Simulation summary

| Crystal | Space group | Case | Method | Result |
|---|---|---|---|---|
| Ga2TaSe5 | P1 | - | r2SCAN+rVV10 | theoretical density 5.89 g/cc; decomposition energy ΔEd (compound minus competing phases) 31 meV atom⁻¹; energy of cohesion 4.24 eV atom⁻¹ |
| Tl2YAuS3 | C2/c | - | r2SCAN+rVV10 | theoretical density 7.21 g/cc; decomposition energy ΔEd (compound minus competing phases) 57 meV atom⁻¹; energy of cohesion 4.22 eV atom⁻¹ |
| ScSnSbS5 | P-1 | - | r2SCAN+rVV10 | theoretical density 3.90 g/cc; decomposition energy ΔEd (compound minus competing phases) 74 meV atom⁻¹; energy of cohesion 4.15 eV atom⁻¹ |
| LuFe4Si2 | Pnnm | no spin | r²SCAN | theoretical density 8.57 g/cc; energy of cohesion 4.74 eV atom⁻¹; D(EF) 1.455 per eV per atom |
| Cu(OH)Br | P21/c | - | r2SCAN+rVV10 | theoretical density 4.81 g/cc; decomposition energy ΔEd (compound minus competing phases) 10 meV atom⁻¹; energy of cohesion 3.45 eV atom⁻¹ |
| LiHfPtAl | F-43m | - | r²SCAN | theoretical density 10.52 g/cc; decomposition energy ΔEd (compound minus competing phases) 323 meV atom⁻¹; energy of cohesion 4.95 eV atom⁻¹; D(EF) 0.45 per eV per atom |
| Cu2PtGe | P4/mmm | spin polarization neglected | r²SCAN | theoretical density 12.25 g/cc; energy of cohesion 4.46 eV atom⁻¹; D(EF) 0.411 per eV per atom |
| GeRu2O6 | P-421m | spin polarization neglected | r²SCAN | theoretical density 6.81 g/cc; energy of cohesion 5.11 eV atom⁻¹; D(EF) 0.29 per eV per atom |